a (110)-oriented cubic LaIn3 surface (Pm-3m, no. 221) (LaIn termination above 2 In) was studied in r2SCAN meta-GGA, where its work function Φ equals 2.99 eV.